- C₈H₇BrO₂ in P-1, 2 GPa: r²SCAN+D4 mean electron effective mass 5.38 m_e
- CdSnZn2Te4 in I-4: HSE06 mean electron effective mass 0.22 m_e